DFT results

HfZr2Ta2O11 (space group No. 62) was studied in r2SCAN meta-GGA, where its E_f equals -3.44 eV/atom.
Zn2SnSiSb4 (space group I-4) was studied in HSE06 hybrid DFT, where its E_f equals -0.07 eV/atom.